DFT results

| compound | symmetry | case | functional | remark | result | observed |
|---|---|---|---|---|---|---|
| ScI₃ (scandium triiodide) | P6₃/mmc, hexagonal | - | r2SCAN+rVV10 | - | hole effective mass in the heaviest direction 7.38 mₑ; VB1–VB2 splitting at the VBM 0.81 eV; closest approach in energy of the next band to the lowest conduction band in the vicinity of the CBM 0.07 eV; closest approach in energy of the top valence band to the next lower band around the VBM 0.18 eV; heaviest directional mass among electrons and holes 7.38 mₑ; greater of the density-of-states masses m_de and m_dh 2.20 mₑ | - |
| MgNbN₂ | R-3m, rhombohedral | - | DFT-r2SCAN | - | enthalpy of formation -1.22 eV/atom | - |
| Zr3Mo2Al3B | P-62m | - | DFT-r2SCAN | - | net spin moment 0.00 μ_B/atom | - |
| AgAu₂ | I4/mmm, tetragonal | - | anisotropic Eliashberg theory in PBEsol | - | superconducting critical temperature T_c (anisotropic Migdal–Eliashberg) 0.0 K | - |
| LuPdPb | P-62m, hexagonal | - | DFT-r2SCAN | - | flat-surface absorptance averaged over the solar spectrum 42 %; localised surface plasmon Q factor (−ε_1/ε_2) for 633 nm light 0.00; reflectivity at 633 nm 64 %; T_vis (daylight, 10 nm thick film) 25 % | - |
| TiNF (titanium nitride fluoride) | Pmmn, orthorhombic | - | a learned potential, harmonic, on a structure that the potential relaxed and DFT didn't | - | lowest zone-center optical phonon frequency (MLIP, imaginary shown as negative) 135 cm^-1; MLIP highest zone-center phonon frequency without the non-analytical correction 665 cm^-1; lowest phonon frequency at cell-doubling wavevectors from a machine-learning potential (negative if imaginary) 44 cm^-1; most negative phonon frequency (MLIP, 0 if no imaginary modes) 0 cm^-1; upper limit of the phonon spectrum predicted by an ML potential 897 cm^-1; average vibrational frequency calculated with a machine-learned force field 379 cm^-1 | - |
| Sr₂P₂Se₆ | P2₁/c, monoclinic | - | r2SCAN+rVV10 | - | theoretical density 4.43 g/cm³; energy above the convex hull of competing phases -154 meV per atom; E_coh 3.86 eV/atom | - |
| Be3CrO6 | P31m | temperature: 300 | Boltzmann equation in PET-MAD, on a structure that the potential relaxed and DFT didn't | - | fractional contribution of the wave-like channel to κ_ph at T = 300 K from the BTE using a machine-learning potential (MLP) 5 %; relative contribution of four-phonon processes to the scattering of heat-carrying modes at 300 K, from the Boltzmann transport equation with a machine-learned potential 7 %; MFP below which phonons contribute 50% of κ_lat at 300 K (ML potential, BTE) 30.3 nm | - |
| Ba₈RhBi | R-3, rhombohedral | - | DFT-r2SCAN | - | maximum on-site magnetic moment 0.09 Bohr magnetons; magnetic polarization J 0.04 T; absolute DOS spin polarization at E_F 25 % | - |
| TaSbO₄ | P2₁/c, monoclinic | - | DFT-r2SCAN | without LO-TO splitting | ω_max(Γ) 817 cm^-1 | - |
| Ca2ZnH6 | Fm-3m | - | DFT-r2SCAN | - | average volume per atom 10.0 Å³/atom | - |
| Mg2SbI | P-3m1 | - | DFT-HSE06 | - | calculated band gap E_g 1.68 eV | - |
| theta-aluminium oxide | - | - | DFT-r2SCAN | - | ε_inf 2.97; lowest zone-centre optical mode frequency 198 cm^-1; top of the phonon spectrum at Γ with the LO–TO correction applied 961 cm^-1 | Al2O3 (phase not stated): electronic permittivity = 3.13 (square of refractive index) |
| LiBaF₃ (lithium barium fluoride) | Pm-3m, cubic | - | DFT-r2SCAN | - | ε_inf 2.50; lowest optical phonon frequency 138 cm^-1; top of the phonon spectrum at Γ with the LO–TO correction applied 501 cm^-1; vibrational frequency of lithium moving in phase with its own copies 390 cm^-1 | - |
| W₂BeB | Amm2, orthorhombic | - | DFT (LDA) | - | inverse absorption coefficient α⁻¹ at 30.4 nm from time-dependent density functional theory 17.2 nm; inverse absorption coefficient α⁻¹ at 58.4 nm from time-dependent density functional theory 6.1 nm; TDDFT reflectance at 30.4 nm 0.53 %; TDDFT reflectance at 58.4 nm 44.7 % | - |
| KNa₂S | P-3m1, trigonal | - | DFT-r2SCAN | - | theoretical density 1.47 g/cm³; E_coh 2.31 eV/atom; N(E_F) 0.263 per eV per atom | - |
| NdGd(BO3)2 | P21/m | - | r2SCAN, Reuss's bound at 300 K | - | bulk modulus in the Reuss approximation at T = 300 K from the r2SCAN meta-GGA 115.6 GPa | - |
| Au₃PbGe | P4mm, tetragonal | - | DFT-PBE | - | average volume per atom 22.1 Å³/atom | - |
| CsKO | F-43m, cubic | - | r2SCAN, of the electrons alone, at long wavelengths | - | RI 1.872; Δn 0.000 | - |
| MgIn₂Se₄ (magnesium indium selenide) | P-1, triclinic | gap: HSE06, wavelength: 1550, thickness: 500 | DFT-r2SCAN | - | calculated Kane energy E_P of the lowest direct interband transition 1.35 eV | - |
| Au₃TlBi₂ | P3m1, trigonal | - | DFT-PBE | - | average volume per atom 26.7 Å³/atom | - |
| LiNi₂P₂ | I4/mmm, tetragonal | - | DFT-r2SCAN | - | lowest plasma frequency ω_p along any direction 4.42 eV; largest principal value of the plasma frequency tensor 4.55 eV; rms Fermi velocity 4.52 10⁵ m/s; ρλ figure of merit 11.3 10⁻¹⁶ Ω m²; resistivity × electron MFP, best axis 11.0 10⁻¹⁶ Ω m²; resistivity times electron mean free path along the axis where the product is largest 12.0 10⁻¹⁶ Ω m² | - |
| Nb₅B₈F₂ | P-3m1, trigonal | - | DFT-r2SCAN | - | theoretical density 6.42 g/cm³; energy above the convex hull of competing phases 106 meV per atom; E_coh 6.67 eV/atom; N(E_F) 0.31 per eV per atom | - |
| YVB₄ | Cmmm, orthorhombic | - | r2SCAN, from the optical spectrum | - | ω_p,intra 2.33 eV | - |
| ordered In₀.₅Al₀.₅N | Pmc2₁, orthorhombic | - | DFT-r2SCAN | - | low-frequency dielectric constant 10.1 | - |
| V2Mo3Si3 | Fmm2 | - | r2SCAN+rVV10 | - | spin polarization P of the electric current (P < 0 for minority spin) 0.0 %; Fermi velocity 2.19 10⁵ m/s; lowest plasma frequency ω_p along any direction 2.35 eV; ρλ figure of merit 19.5 10⁻¹⁶ Ω m²; resistivity × electron MFP, best axis 18.0 10⁻¹⁶ Ω m²; resistivity times electron mean free path along the axis where the product is largest 21.5 10⁻¹⁶ Ω m² | - |
| SrAuSi3 | I4mm | - | r2SCAN, for the best-conducting or the mean polarisation | above a zero of ε1 at 1.48 eV that is too damped to count | energy ħω_pl of the lowest plasma resonance (highest-conductivity or mean polarisation) 15.23 eV | - |
| AlSiS | R-3m, rhombohedral | - | a calculation of effective masses (r2SCAN on HSE06+D3's structure, without spin-orbit coupling) | or more | hole effective mass in the heaviest direction 50 mₑ | - |
| L12 TiIr₃ | Pm-3m, cubic | - | linear response in PBEsol | - | electron-phonon coupling constant λ 0.40 | - |
| CaNi₂Ge₂ | P-3m1, trigonal | - | DFT-r2SCAN | - | theoretical density 5.50 g/cm³; energy above the convex hull of competing phases 203 meV per atom; E_coh 4.18 eV/atom; N(E_F) 0.43 per eV per atom | - |
| CdSe | Fm-3m | at: X | PBEsol, harmonic | - | PBEsol frequency of the lowest zone-center optical mode (imaginary given as negative) 100 cm^-1; PBEsol maximum zone-center phonon frequency without the nonanalytic term 100 cm^-1; PBEsol-calculated frequency of the lowest-lying cell-doubling phonon (negative for an unstable mode) -38 cm^-1; most negative phonon frequency (PBEsol, 0 if no imaginary modes) -38 cm^-1; maximum phonon frequency (PBEsol) 161 cm^-1; lowest phonon wavenumber at the high-symmetry point X (DFT-PBEsol, imaginary values written as negative) 40 cm^-1 | CdSe (P63mc): zone-centre TO phonon = 20.6 meV, or 166 cm⁻¹ (300 K) |
| LiTm₂PS₂ | R3m, rhombohedral | - | DFT-r2SCAN | - | theoretical density 5.63 g/cm³; energy above the convex hull of competing phases 25 meV per atom | - |